{"formula": "gaseous TiCl3(OMe)⁻", "case": "doublet, anion of: trichloro(methoxo)titanium", "xc": "ωB97X-D3(BJ)", "max. bond angle Cl-Ti-O [degrees]": 119}